Computed values

| Crystal | Case | Functional | Remark | Result |
|---|---|---|---|---|
| amorphous SiO2 of ordinary density, built by bond switching | reaction Si-O + HF → Si-F + H-O of one molecule with one Si-O bond, at one 1.61 Å bond picked as typical, with the attacked Si bonded to 4 O, and the leaving O to 2 Si at an angle of 141° to the bond | PBE0-D3(BJ) on r2SCAN+rVV10 geometries | the glass is a bond-switching model | theoretical gap of the cell at Γ (before the molecule comes) 8.31 eV; theoretical gap of the cell at Γ (with the molecule beside it, before it reacts) 8.28 eV; theoretical gap of the cell at Γ (in the product) 8.13 eV |
| the gas-phase dissociative electron attachment e⁻ + SiH2(OtBu) → SiH(OtBu) + H⁻ | - | CCSD(T)//ωB97X-D3(BJ) | not checked against measurements | thermochemical threshold energy at 0 K 1.58 eV |
| elementary step *AlCl + *H → *Al + *HCl over W(110) | - | rev-vdW-DF2 | this method missed its lab check | activation barrier from the separately adsorbed reactants 2.27 eV |
| InGaZnO4 (amorphous, low density, 4.75 g/cm³) | 11 O atoms (those within 4 Å of the defect) at an O vacancy (charge +2; the missing O was bonded to 1 In and 2 Ga; nearest metals In at 2.5 Å, Ga at 2.6 Å, Ga at 2.8 Å, Zn at 3.3 Å and Zn at 3.3 Å) | DFT (r2SCAN) | not checked against measurements; a learned potential made the glass; without the cell's charged background, about 0.2 eV higher per unit of positive charge | mean initial-state O 1s binding-energy shift (relative to the same atoms without the defect) 0.32 eV |
| CH2CH(CH)O adsorbed on the Mo (111) facet | - | optB88-vdW//rev-vdW-DF2 | the same calculation in rev-vdW-DF2 missed its lab check | formation energy (against CH4(g), H2O(g) and H2(g)) 1.89 eV |
| the gas-phase reaction ZnMe(vinyl) → ZnHMe + C2H2 | - | ωB97M-V//PBE0-D3(BJ) | not checked against measurements | activation enthalpy at 298 K (one step) 237.1 kJ/mol; Gibbs energy of activation at 298 K and 1 bar (one step) 238 kJ/mol; Gibbs energy of activation at 500 K and 1 bar (one step) 238 kJ/mol; Gibbs energy of activation at 700 K and 1 bar (one step) 237 kJ/mol |
| clean α-Al2O3(0001) surface | Ru atom (bonded to 10 C, and to Al of the surface) of intact adsorbed RuCp2, at a coverage of 0.73/nm² | r2SCAN ΔSCF on r2SCAN+rVV10 geometries | not checked against measurements; less sure for a transition metal in a compound | core-level Ru 3d5/2 binding-energy shift (relative to Ru bonded to 10 C in gaseous RuCp2) 0.54 eV; initial-state part of the Ru 3d5/2 shift (relative to Ru bonded to 10 C in gaseous RuCp2) 1.48 eV; final-state (screening) part of the Ru 3d5/2 shift (relative to Ru bonded to 10 C in gaseous RuCp2) -0.94 eV |
| clean RuAl(110) | surface Ru atom (bonded to 6 Al and 4 Ru, and to N of the adsorbate; 0.2 Å above the adsorbate-free surface's top heavy atom) beside intact adsorbed NMe3, at a coverage of 1.00/nm² | r2SCAN ΔSCF on r2SCAN+rVV10 geometries | its lab check passed, but had no case like this | core-level Ru 3d5/2 binding-energy shift (relative to the substrate's own line) 0.19 eV; initial-state part of the Ru 3d5/2 shift (relative to the substrate's own line) 0.32 eV; final-state (screening) part of the Ru 3d5/2 shift (relative to the substrate's own line) -0.13 eV |
| the reaction CH2OH* → CH2* + OH* on Ni/Si-terminated NiSi(010) (axes b < a < c) | - | harmonic transition-state theory on rev-vdW-DF2 | this method missed its lab check on barriers | log10 of the forward rate constant in s⁻¹ (200 °C) 9.0; log10 of the forward rate constant in s⁻¹ (300 °C) 9.8; log10 of the forward rate constant in s⁻¹ (400 °C) 10.4; log10 of the backward rate constant in s⁻¹ (300 °C, per site at unit coverages) -3.0 |
| uncharged aqueous species [Ti(C3H6NO2)(OH)3(H2O)] | distorted octahedral, singlet, ligand bound by 1 amine N and 1 carboxyl O; ligand, in any protonation state: L-alaninate | B3LYP-D4/C-PCM with no outer waters | - | bond length from Ti to the ligand's carboxyl O 2.022 Å; bond length from Ti to the ligand's amine N 2.233 Å; shortest bond length from Ti to hydroxide 1.836 Å; longest bond length from Ti to hydroxide 1.853 Å; bond length from Ti to water 2.302 Å |
| glassy phosphosilicate network of composition Si32P4O74 with 0.125 P atoms per Si | reaction P-O + H2O → P-OH + H-O of one molecule with one P-O bond, at a representative 1.57 Å P–O bond, attacked P coordinated by 4 O, leaving O by 1 P and 1 Si, P–O–Si angle 132° | rev-vdW-DF2 on r2SCAN+rVV10 geometries | barely checked against measurements; the glass is a bond-switching model; probably about 0.2 eV too low, to judge by coupled cluster on molecules; the highest of 2 saddles; the H passes by way of another atom; a higher saddle may lie on the way | transition-state energy (relative to the free gas and the empty glass) 1.52 eV; activation barrier (from the molecule's lowest state beside the bond) 2.05 eV |
| gaseous CrO2(OH) | name: hydroxodioxochromium | binary-encounter-Bethe (BEB) theory on Hartree-Fock orbitals with an ωB97M-V threshold | not checked against measurements; its ionization threshold is unsure; Hartree-Fock's electronic state may differ from DFT's | electron-impact ionization rate coefficient (Maxwellian electrons, kT = 2 eV) 4.4e-17 m³/s; electron-impact ionization rate coefficient (Maxwellian electrons, kT = 3 eV) 5.2e-16 m³/s; electron-impact ionization rate coefficient (Maxwellian electrons, kT = 5 eV) 4.7e-15 m³/s; electron-impact ionization rate coefficient (Maxwellian electrons, kT = 10 eV) 3.3e-14 m³/s |